{"compound": "Ca₂RhZn₃Ge₄", "space_group": "P4̄m2", "method": "r2SCAN meta-GGA", "hyperbolic window width [eV]": 0.00, "⟨ε2^inter⟩ (800–2500 nm)": 33}
{"compound": "La₃Zn₄In₄", "space_group": "Immm", "method": "r2SCAN meta-GGA", "avg. Bader charge (La) [e]": 1.35, "avg. Bader charge (Zn) [e]": -0.61, "avg. Bader charge (In) [e]": -0.40}
{"compound": "Zr2Au3", "space_group": "P4/nmm", "method": "r2SCAN meta-GGA", "spectral reflectance R(λ) at 450 nm [%]": 51, "spectral reflectance R(λ) at 550 nm [%]": 54, "spectral reflectance R(λ) at 633 nm [%]": 52, "spectral reflectance R(λ) at 650 nm [%]": 51}
{"compound": "Ni₆In₂N", "space_group": "Fm3̄m", "method": "r2SCAN meta-GGA", "Ni–N nearest-neighbor distance [Å]": 1.89, "Ni–In nearest-neighbor distance [Å]": 2.66}
{"compound": "BaCaZnF6", "space_group": "Imma", "method": "r2SCAN meta-GGA", "avg. Bader charge (Ba) [e]": 1.75, "avg. Bader charge (Ca) [e]": 1.70, "avg. Bader charge (Zn) [e]": 1.50, "avg. Bader charge (F) [e]": -0.82}
{"compound": "TiCrGaC", "space_group": "P6₃mc", "method": "r2SCAN meta-GGA", "gallium 4p occupation number per atom": 2.2, "centre of gravity of the occupied Ga 4p states with respect to the Fermi energy [eV]": -3.18, "carbon 2p occupation number per atom": 3.3, "centre of gravity of the occupied C 2p states with respect to the Fermi energy [eV]": -4.29}
{"compound": "CaTa₃S₆", "space_group": "P6₃/mcm", "method": "r2SCAN meta-GGA", "bare intraband plasma frequency ħω_p [eV]": 2.25, "minimum Drude plasma frequency over polarization directions [eV]": 1.01, "lowest bulk plasmon energy [eV]": 0.87, "width of the transparent window on the high-energy side of the plasmon [eV]": 1.11, "solar energy absorption of an opaque layer [%]": 71, "luminous transmittance of a 10 nm thick film [%]": 55}
{"compound": "Mg₂TeSe", "space_group": "I4̄2d", "method": "r²SCAN+rVV10", "electron effective mass [m_0]": 0.21}
{"compound": "CaMg₂Cu₂Sn₂", "space_group": "R3̄m", "method": "r2SCAN meta-GGA", "Mg quadrupolar coupling magnitude [MHz]": 2.39, "maximum magnesium nuclear quadrupole resonance (NQR) frequency [MHz]": 0.717, "electric field gradient Vzz at Cu [×10²¹ V/m²]": 3.54, "Cu-site field-gradient asymmetry parameter": 0.00, "Cu quadrupolar coupling magnitude [MHz]": 18.8, "maximum copper nuclear quadrupole resonance (NQR) frequency [MHz]": 9.41}
{"compound": "Ba2Ag4InGa3", "space_group": "P-4m2", "method": "r2SCAN meta-GGA", "bare intraband plasma frequency ħω_p [eV]": 4.30, "minimum Drude plasma frequency over polarization directions [eV]": 3.20, "lowest bulk plasmon energy [eV]": 10.35, "plasmonic quality factor −ε1/ε2 at 633 nm": 0.75, "solar energy absorption of an opaque layer [%]": 32, "luminous transmittance of a 10 nm thick film [%]": 32}
{"compound": "Sr₃Au₂Zn₃", "space_group": "Cmcm", "method": "r2SCAN meta-GGA", "atomic volume [A^3/atom]": 26.7}
{"compound": "K3Fe2O4", "space_group": "Fdd2", "method": "HSE06 hybrid DFT", "calculated lowest direct bandgap [eV]": 2.36}
{"compound": "Cs2TlTaO4", "space_group": "Imm2", "method": "r2SCAN meta-GGA", "tantalum 5d occupation number per atom": 2.6, "tantalum 5d band centre (filled states only, valence band top at zero) [eV]": -2.50, "oxygen 2p occupation number per atom": 5.0, "oxygen 2p band centre (filled states only, valence band top at zero) [eV]": -1.55}
{"compound": "Tl2PbPu3O12", "space_group": "C2", "method": "r2SCAN meta-GGA", "DOS effective mass md* of the conduction band [m_0]": 11, "CB effective density of states at room temperature [cm^-3]": 9.7e+20, "energy of the next same-spin conduction band above the lowest conduction band [eV]": 0.00, "hole effective mass mh* [m_0]": 9.0, "density-of-states mass md* for holes [m_0]": 7.0, "effective density of states for holes at room temperature [cm^-3]": 4.7e+20}
{"compound": "C₁₇H₁₂N₂O", "space_group": "P1̄", "method": "r²SCAN+SOC", "spin splitting of the valence band [meV]": 0.00, "spin-splitting parameter α of the valence band [eV Å]": 0.00, "spin-splitting energy ΔE (CB) [meV]": 0.00, "k-linear conduction-band spin-splitting coefficient [eV Å]": 0.00}
{"compound": "Heusler Ru₂HfSn", "space_group": "Fm3̄m", "method": "r2SCAN meta-GGA", "electronic DOS at the Fermi energy [per eV per atom]": 0.035}
{"compound": "Sr₂Ni₂Cu₁₅", "space_group": "R3̄m", "method": "r2SCAN meta-GGA", "nickel 3d occupation number per atom": 9.0, "centre of gravity of the occupied Ni 3d states with respect to the Fermi energy [eV]": -1.27, "copper 3d occupation number per atom": 9.8, "centre of gravity of the occupied Cu 3d states with respect to the Fermi energy [eV]": -3.05}
{"compound": "Ag₂InSn", "space_group": "P4/mmm", "method": "r2SCAN meta-GGA", "bare intraband plasma frequency ħω_p [eV]": 8.53, "minimum Drude plasma frequency over polarization directions [eV]": 7.97, "lowest bulk plasmon energy [eV]": 11.62, "plasmonic quality factor −ε1/ε2 at 633 nm": 1.5, "solar energy absorption of an opaque layer [%]": 19, "luminous transmittance of a 10 nm thick film [%]": 25}
{"compound": "TiCoRuZn", "space_group": "P4mm", "method": "r2SCAN meta-GGA", "Co quadrupolar coupling magnitude [MHz]": 18.4, "maximum cobalt nuclear quadrupole resonance (NQR) frequency [MHz]": 3.94, "electric field gradient Vzz at Ru [×10²¹ V/m²]": -0.71, "Ru-site field-gradient asymmetry parameter": 0.00, "Ru quadrupolar coupling magnitude [MHz]": 7.91, "maximum ruthenium nuclear quadrupole resonance (NQR) frequency [MHz]": 2.37}
{"compound": "AgCuCdSiSe4", "space_group": "I-4", "method": "r²SCAN shifted to the HSE06 gap", "n(E ⊥ c) at 589 nm": 2.88, "refractive index at 589 nm for light polarized along c": 2.99}
{"compound": "SrMg₂In₂", "space_group": "I4/mmm", "method": "r2SCAN meta-GGA", "bare intraband plasma frequency ħω_p [eV]": 4.90, "lowest bulk plasmon energy [eV]": 10.84, "plasmonic quality factor −ε1/ε2 at 633 nm": 0.60, "solar energy absorption of an opaque layer [%]": 41, "luminous transmittance of a 10 nm thick film [%]": 30, "hyperbolic window width [eV]": 0.00}
{"compound": "Rb₂ScNpTe₄", "space_group": "P2/m", "method": "r²SCAN+rVV10", "Sc–Te nearest-neighbor distance [Å]": 2.99, "Np–Te nearest-neighbor distance [Å]": 3.14, "Rb–Te nearest-neighbor distance [Å]": 3.55}
{"compound": "La₂SiP", "space_group": "Cmcm", "method": "r²SCAN+rVV10", "ε2^inter(0.5 eV)": 16, "ε2^inter(0.75 eV)": 13, "ε2^inter(1 eV)": 13, "ε2^inter(1.25 eV)": 17, "ε2^inter(1.5 eV)": 13, "ε2^inter(2 eV)": 11}
{"compound": "Ag₂Si₂O₅", "space_group": "Pbcn", "method": "r2SCAN meta-GGA", "calculated lowest direct bandgap [eV]": 1.98}